Calculated properties

Calculations on B-doped Σ11 (113)[11̄0] symmetric tilt grain boundary in fcc Cu (most stable interstitial segregation site, A = 0.85 nm² per solute atom) with DFT-r2SCAN (remark: this method missed its lab check) yield a solute trapping energy relative to an interstitial site in bulk Cu, negative if trapped of -1.19 eV.